| formula | symmetry | case | method | remark | result |
|---|---|---|---|---|---|
| trigonal La1 Mn1 O6 Sb1 | P312 | - | B3PW91 | - | largest spin moment on one atom 2.887 μB |
| SrSn4Se5 | Immm | -3% uniaxial strain along [010] | DFT-r2SCAN | - | longest distance from Sr to its first shell of neighbours 3.117 Å; mean transverse strain 0.278 % |
| rhombohedral Ba1 Cl1 O6 Rb1 Sr1 | R3m | - | DFT-r2SCAN | - | density 4.549 g/cm³; mean distance to the nearest neighbour 1.982 Å; lattice constant a 5.793 Å; lattice constant c 16.65 Å; mean distance from the Cl site to its 6 nearest neighbours 1.700 Å |
| trigonal Br6 Cs1 Pb1 Sb1 | P312 | - | DFT-r2SCAN | doubtful | hole mass (harmonic mean over directions) 5.695 m_e |
| InGaSSe2 | Cc | - | DFT-r2SCAN | - | theoretical band gap 1.98 eV |
| tetragonal Bi4 Pd4 Zr3 | I-42m | - | HISS | doubtful | hole mass (harmonic mean over directions) 0.339 m_e |
| tetragonal Cd4 S3 Se1 | I4/mmm | -1% uniaxial strain along [100] | MACE-MPA-0 (machine-learned potential) | - | volume 21.5 Å³/atom |
| orthorhombic Ag1 Pd1 Sc1 | Cmcm | +3% shear strain between [010] and [100] | DFT-r2SCAN | - | theoretical band gap 0.00 eV |
| triclinic Ag1 Br12 Ta2 | P-1 | - | rVV10 | - | bulk modulus 19 GPa |
| triclinic In2 Sn1 Te5 | P1 | - | DFT-HSE06 | - | density 4.992 g/cm³; mean distance to the nearest neighbour 2.810 Å; lattice constant a 7.154 Å; lattice constant b 7.410 Å; lattice constant c 7.366 Å; mean distance from the Te site to its first shell of neighbours 2.837 Å |
| monoclinic Ca1 Se2 | C2/c | - | PET-OMAD-S (machine-learned potential) | - | volume 24.7 Å³/atom |
| tetragonal Cu1 La2 N1 Zn1 | P4/mmm | - | DFT-PBEsol | - | volume 20.0 Å³/atom |
| orthorhombic Co1 Rh2 Ru2 | Immm | - | DFT-PBEsol | - | density of states within about 0.2 eV of the Fermi level 1.122 states/eV per atom; spin polarisation near the Fermi level 2.00 %; largest spin moment on one atom 0.828 μB |
| cubic La4 O1 | Pm-3m | -2.4% biaxial strain in the (110) plane | DFT-r2SCAN | - | volume 27.2 Å³/atom |
| orthorhombic Ta1 Ti1 W1 | Amm2 | - | DFT-PBEsol | - | density of states within about 0.2 eV of the Fermi level 1.154 states/eV per atom; shear modulus (Hill average) 72.43 GPa; Young's modulus (Hill average) 194.3 GPa; Drude plasma energy (mean over directions) 5.584 eV; resistivity times mean free path, ρλ (mean over directions) 7.023 10⁻¹⁶ Ω m²; Poisson's ratio (Hill average) 0.341 |
| tetragonal Hg3 Te4 Zn1 | I-42m | - | GAM | - | bulk modulus 28 GPa |
| monoclinic Cd2 Mg2 S1 Te3 | Cm | at 1.5 GPa | DFT-HSE06 | - | theoretical band gap 2.15 eV |
| rhombohedral Rb1 Se1 Tl1 | R3m | - | RPA@r²SCAN | - | formation energy -0.82 eV/atom |
| cubic Fe5 Hf1 | F-43m | +3.6% uniaxial strain along [110] | DFT-r2SCAN | - | volume 13.6 Å³/atom |
| orthorhombic Ba2 P1 | Pnnm | - | DFT-PBEsol | - | volume 44.1 Å³/atom |
| Pd3In | Pm-3m | -1.5% biaxial strain in the (111) plane | DFT-r2SCAN | - | theoretical band gap 0.00 eV |
| tetragonal Cu2 Mn1 Ni1 | I4/mmm | on the lattice of MnPtCu2 | PBEsol+DMFT | - | largest lasting moment of a d shell in the paramagnet 3.757 μB; largest instantaneous moment of a d shell 3.862 μB |
| AlGa2NAs2 | Imm2 | +2.25% uniaxial strain along [100] | SevenNet-l3i5 (machine-learned potential) | - | lowest optical phonon at the zone centre (negative if imaginary) 69.77 cm⁻¹ |
| orthorhombic As1 Ga1 In1 P1 | Pmm2 | -2.4% uniaxial strain along [001] | PBEsol on HSE06 bands+SOC | - | electron mobility at 300 K (mean over directions) 4094 cm²/(V s); electron mobility at 300 K (along the stress) 4318 cm²/(V s); electron mobility at 300 K (across the stress, on average) 3982 cm²/(V s); hole mobility at 300 K (mean over directions) 357.1 cm²/(V s); hole mobility at 300 K (along the stress) 268.9 cm²/(V s); hole mobility at 300 K (across the stress, on average) 401.2 cm²/(V s) |